| Formula | Symmetry | System | Theory | Remark | Result |
|---|---|---|---|---|---|
| dissociation of adsorbed CH$_3$CH(CH$_3$)OH into adsorbed CH$_3$CH(CH$_2$)OH and H on PF$_3$-precovered Ir(111) (2.9 PF$_3$ per nm²) | - | surface cell area 1.03 nm² | r2SCAN+rVV10//rev-vdW-DF2 | the same calculation in rev-vdW-DF2 missed its lab check on clean surfaces' barriers | barrier height from the adsorbed reactant to the transition state 0.60 eV; transition-state energy relative to that on the clean surface, both referenced to the gas phase -0.02 eV |
| hydroxylated monoclinic HfO2(001), with 7.6 bridging OH per nm² | - | reaction O-H* + (O)2GaMe* → (O)3Ga* + CH4 (later ligand exchange; following O-H* + GaMe3 → O-GaMe2* + CH4 and then O-H* + O-GaMe2* → (O)2GaMe* + CH4; the grafted Ga is bonded to three O of the surface), 1.06 nm² cell | HSE06-D3(BJ)//r2SCAN+rVV10 | not checked against measurements; may be largely strain | reaction energy to the separated products 1.77 eV; E$_{adsorbed}$ products − E$_{reactants}$, before desorption 1.55 eV; desorption energy of the gas-phase product 0.21 eV |
| gas-phase protolysis Mo(N(CH3)2)4 + (CH3)2NNH2 → Mo(CH3N(CH3)NH)(N(CH3)2)3 + HN(CH3)2 | - | - | PBE0-D3(BJ)//ωB97X-D3(BJ) | the same calculation in ωB97M-V missed its lab check on transition metals' reaction enthalpies | enthalpy change of the reaction at 298 K 1.6 kJ/mol |
| a C dangling bond (backed by three Si) with added S near the interface of SiO2 on the polar faces of 4H-SiC | - | 0.9 Å into the 4H-SiC from interface 2, the C face, (000-1), of 4H-SiC against SiO2 | HSE06 | one site in one model; the site was built around H, so may be tight; a lower structure may be missing; its depth differs with its charge; not checked against measurements | binding energy of S relative to a free S atom (positive if bound), charge state +1 before and after binding 3.14 eV; binding energy of S relative to a free S atom (positive if bound), charge state 0 before and after binding 2.41 eV; sulfur binding energy referenced to the isolated atom (ε$_F$ = E$_{VBM}$ of 4H-SiC, positive if favorable) 3.00 eV; S binding energy relative to the gas-phase atom (positive when bound, E$_F$ midway between the VBM and CBM of 4H-SiC) 2.41 eV |
| GaN (gallium nitride) | - | Mg$_{\mathrm{Ga}}$–Va$_{\mathrm{Ga}}$, total magnetic moment 2 μB for q = -2 and 1 μB for q = -3 | r2SCAN + one-dimensional multiphonon theory with HSE06 coupling | the pair isn't bound at some charges; from an extrapolated curve; such values missed their lab check badly, and real capture can be far faster | direct multiphonon electron capture cross-section at room temperature, charge state -2 2.1e-20 cm² |
| α-quartz SiO2 | P3221 | Ag on Si's site, net spin 2 μB at charge +1 and 1 μB at charge 0 | r2SCAN | the same atoms are lower as another defect; one charge would lose its carrier to a band | configuration-coordinate difference ΔQ between the q = +1 and q = 0 equilibrium geometries 3.66 amu^½ Å; largest shift in atomic position between the relaxed +1 and 0 charge states 0.27 Å |
| polar orthorhombic (Pca21) Hf0.5Zr0.5O2 with La on 6.25% of the cation sites, Gd on 6.25% of the cation sites and compensating vacancies on 3.12% of the O sites | - | stress-free, one quasi-random Hf14Zr14La2Gd2O62 cell | HSE06 | not checked against measurements | mean electronic dielectric constant 4.44 |
| a single Fe adatom at a close-packed step of W(110) | - | - | transition-state theory on r2SCAN+rVV10 | this method missed its lab check on barriers; the slab's magnetism may be an artefact | rate constant k(25 °C) per path for hops along the step's lower edge 390 s⁻¹; rate constant k(100 °C) per path for hops along the step's lower edge 38000 s⁻¹; rate constant k(250 °C) per path for hops along the step's lower edge 7.2e+06 s⁻¹; rate constant k(400 °C) per path for hops along the step's lower edge 1.3e+08 s⁻¹ |
| Al(C2H5)3 adsorbed on Al-terminated RuAl(100) precovered with 1.9 dmbd per nm² | - | 1.61 nm² cell, dmbd: 2,3-dimethylbutadiene | rev-vdW-DF2 | - | d$_{min}$(Al_ads-Al_surf) 2.64 Å; shortest Al-Ru distance (adsorbate Al, surface Ru) 2.81 Å; shortest C-Al distance (adsorbate C, surface Al) 2.21 Å; length of the longest Al-C bond within the adsorbed species 2.17 Å; maximum C–C bond distance in the adsorbate 1.55 Å |
| amorphous ZrO$_2$ on an amorphous Al$_2$O$_3$ substrate | - | O atom (bonded to 1 Al at 1.75 Å and 1 Zr at 1.94 Å with an angle of 177°; 1.5 Å from the defect's centre; 0.4 Å into the amorphous Al2O3 from the interface) at an O vacancy (charge +2; 0.5 Å into the amorphous Al2O3 from the interface) in a stack | PBEsol ΔSCF on HSE06 geometries | atoms' shifts narrowly missed their lab check; one small model of the interface; includes a wider rearrangement of the stack; includes this model's interface dipole; not converged with the cell's size | O 1s binding energy shift relative to the average inside the defect-free amorphous ZrO$_2$ 0.45 eV; initial-state part of ΔE$_B$(O 1s) w.r.t. the mean E$_B$ of interior sites in amorphous ZrO$_2$ with the defect absent 0.13 eV |
| an O vacancy with added F near the interface of amorphous La2O3 on amorphous SiO2 | - | 6.1 Å into the amorphous La2O3 from interface 1 | r2SCAN | one site in one model; includes a wider rearrangement of the stack; involves a charge at which the stack's own anions bond to each other; the same calculation in HSE06 missed its lab check | Fermi level above the amorphous La$_2$O$_3$ VBM at which charge states +3 and +1 have equal formation energy 0.65 eV |
| BAs:C (F-43m, [C] = 1.1×10²¹ cm⁻³, 3.12% of the B sublattice) | - | periodic dopants in the neutral charge state, lattice vectors of the r2SCAN-relaxed undoped host, spin-orbit effects omitted | LAK on r2SCAN geometries | the same calculation in HSE06 missed its lab check | optical effective mass of the undoped host in the rigid-band approximation at the same electron concentration 0.376 m0; ħω_p (unscreened, undoped host in the RBA, equal electron density) 2.04 eV |